1. baddeleyite (zirconia), complex formed by a Ta-for-Zr substitution and an Y-for-Zr substitution (Ta_{Zr}–Y_{Zr}), charge 0: r2SCAN (remark: such values missed their lab check, which had only other elements) initial-state Zr 3d binding-energy shift from the perfect crystal (one atom 2.8 Å from the defect's centre) 0.05 eV